Calculated properties

Mo2HfN3 (space group P6322, no. 182), neutral Mo monovacancy (site 2 of 2), 36-atom cell / HSE06 / density of states within about 0.4 eV of the Fermi level: 0.293 states/eV per atom
Ga8Pt6Ge (space group R-3, no. 148), Ni substituting for Pt, 1 in 12 / r2SCAN / density of states within about 0.4 eV of the Fermi level: 0.216 states/eV per atom
TaVC2 (space group P3, no. 143), Mo substituting for Ta (site 3 of 3), 1 in 9 / TM / density of states within about 0.4 eV of the Fermi level: 0.482 states/eV per atom
Pd2BaSb2 (space group P4/nmm, no. 129), As substituting for Sb (4-fold site), 1 in 12 / r2SCAN+SOC / density of states within about 0.4 eV of the Fermi level: 0.501 states/eV per atom